formula; symmetry; case; functional; remark; result
RhPd; -; (11-20) film, about 10 Å thick; AM05; -; density of states within about 0.2 eV of the Fermi level 1.807 states/eV per atom
HfNi2Te3; C2/m; (001) surface, 7.1 Å film; DFT (LDA); -; density of states within about 0.2 eV of the Fermi level 0.895 states/eV per atom
Rh2In3; -; (0001) film, about 11 Å thick; WC; -; density of states within about 0.2 eV of the Fermi level 0.548 states/eV per atom
Au5In2Sb2; P-3m1; (11-20) surface, 8.2 Å film; BEEF-vdW; -; density of states within about 0.2 eV of the Fermi level 0.421 states/eV per atom
monoclinic Sr3Zn2Sn4; C2/m; -; DFT-PBEsol; -; "density of states within about 0.2 eV of the Fermi level 0.247 states/eV per atom; shear modulus (Hill average) 25.69 GPa; Young's modulus (Hill average) 64.44 GPa; Poisson's ratio (Hill average) 0.254; longitudinal speed of sound in a polycrystal 3.648 km/s; transverse speed of sound in a polycrystal 2.094 km/s"
tetragonal MgTi2Pt2(101) slab; P4/mbm; 9.6 Å thick layer; DFT-r2SCAN; doubtful: the cells may differ in a second way, such as a distortion that only some of them made, so their differences needn't come from the stated change; density of states within about 0.2 eV of the Fermi level 0.829 states/eV per atom
orthorhombic Ti3MoC3(001) slab; Cmcm; 6.4 Å thick layer; HSE12s; -; density of states within about 0.2 eV of the Fermi level 0.285 states/eV per atom
Rh2In2Sn; -; (10-10)-cut slab, about 8 Å thick, orientation given in the ordered crystal's axes, with lead in place of the outermost indium; DFT-r2SCAN; -; density of states within about 0.2 eV of the Fermi level 0.472 states/eV per atom
YbNi2P2; I4/mmm; (100) surface, 5.8 Å film; DFT-r2SCAN; doubtful; density of states within about 0.2 eV of the Fermi level 1.387 states/eV per atom
MgZr6Bi2; P-62m; (10-10) surface, 20.2 Å film; DFT (LDA); -; density of states within about 0.2 eV of the Fermi level 0.912 states/eV per atom
Heusler MnFe2Al(110) slab; -; 6.0 Å thick layer; r2SCAN+rVV10; not the ground state; "density of states within about 0.2 eV of the Fermi level 0.748 states/eV per atom; spin polarisation near the Fermi level -32.97 %; largest spin moment on one atom 3.165 μB"
LaPd4In2; -; (101)-cut slab, about 9 Å thick, orientation given in the ordered crystal's axes, with tin in place of the outermost indium; DFT-HSE06; -; density of states within about 0.2 eV of the Fermi level 0.315 states/eV per atom
Pt3Cu; -; (110)-cut slab, approximately 10 Å thick, {100} in cubic notation, with palladium replacing the outermost platinum; DFT-PBEsol; -; density of states within about 0.2 eV of the Fermi level 1.400 states/eV per atom
monoclinic Pd8ZnIn2(110) slab; C2/m; 7.8 Å thick layer; DFT-r2SCAN; -; density of states within about 0.2 eV of the Fermi level 0.410 states/eV per atom
HfFeRhAl; -; (110)-cut slab, thickness ~9 Å, In replacing the outermost Al atoms; HSE12; -; "density of states within about 0.2 eV of the Fermi level 0.194 states/eV per atom; spin polarisation near the Fermi level 33.37 %; largest spin moment on one atom 2.616 μB"
Zr6AuAg; I4/mmm; -; DFT-r2SCAN; -; density of states within about 0.2 eV of the Fermi level 0.745 states/eV per atom